[DFT-r2SCAN] Li3Ti4O8 (space group P-4m2): K_0 = 169 GPa
[r²SCAN+U] CrMoF6 (space group R-3): K_0 = 32 GPa